DFT results

| Compound | Case | Functional | Remark | Transition-state energy (relative to the separated reactants) [eV] |
|---|---|---|---|---|
| amorphous SiO$_{2}$ film surface with an areal OH density of 4.1/nm² | reaction O-H* + Si(NCO)4 → O-Si(NCO)3* + HNCO, cell footprint 1.45 nm² | ωB97M-V//r2SCAN+rVV10 | r2SCAN+rVV10 missed its lab check on barriers; one patch of a glass that a learned potential made; the slab has a lower form | 0.37 |